Calculated properties

When a 4-atom Co cluster on α-cristobalite SiO2(101) with 4.9 Si-H per nm² (lowest heaped or upright form) is calculated with r²SCAN+rVV10, the shortest Co-Co distance in the cluster is 2.23 Å, the nearest-neighbor distance to a surface H atom is 1.53 Å, the net atomic charge summed over the cluster, Bader method is 0.22 e, the net spin magnetization of the cluster by Hirshfeld partitioning is 6.5 Bohr magnetons and the adhesion energy relative to the free cluster frozen in its supported geometry (positive = bound) is 2.43 eV.